DFT results

an isolated Ge adatom on W(110) was studied in RPBE (remark: the same calculation in r2SCAN+rVV10 missed its lab check on barriers), where its minimum activation energy for surface diffusion by hopping equals 0.586 eV.
Within r²SCAN+rVV10, the W monomer on Ta(110) with a quarter of the first-layer atoms replaced by Zr (remark: not checked against measurements; the slab's magnetism may be an artefact; the added element's arrangement is assumed) is found to have a minimum activation energy for surface diffusion by hopping of 1.616 eV and an activation energy for adatom exchange with a surface atom of 2.121 eV.
a single W atom adsorbed on Cu(111) at a biaxial strain of −3% was studied in r²SCAN+rVV10 (remark: not checked against measurements), where its minimum activation energy for surface diffusion by hopping equals 0.024 eV.
Within r²SCAN+rVV10, an isolated Cr adatom on Rh(110) (remark: this method missed its lab check on barriers; the slab's magnetism may be an artefact) is found to have a minimum activation energy for surface diffusion by hopping of 0.258 eV, an activation energy for adatom hopping in the second easiest direction of 1.163 eV and an activation energy for adatom exchange with a surface atom of 0.574 eV.
a single Cu adatom on monolayer WSe2 under 1.5% of biaxial tension was studied in PBEsol (remark: the same calculation in r2SCAN+rVV10 missed its lab check on barriers), where its minimum activation energy for surface diffusion by hopping equals 0.289 eV.
a single W adatom on Ag(111) under 1.5% of biaxial tension was studied in PBEsol (remark: not checked against measurements), where its minimum activation energy for surface diffusion by hopping equals 0.030 eV.
Within PBEsol, a single P adatom on Al(100) (remark: the same calculation in r2SCAN+rVV10 missed its lab check on barriers) is found to have a minimum activation energy for surface diffusion by hopping of 0.922 eV.
Within RPBE, the Co monomer on Mo(110) with a quarter of the first-layer atoms replaced by Pt (remark: not checked against measurements; functionals disagree on its spin; the added element's arrangement is assumed) is found to have a minimum activation energy for surface diffusion by hopping of 0.693 eV and an activation energy for adatom exchange with a surface atom of 0.715 eV.
Within r²SCAN+rVV10, an isolated Os adatom on Ir(100) (remark: this method missed its lab check on barriers) is found to have a minimum activation energy for surface diffusion by hopping of 1.428 eV and an activation energy for adatom exchange with a surface atom of 0.587 eV.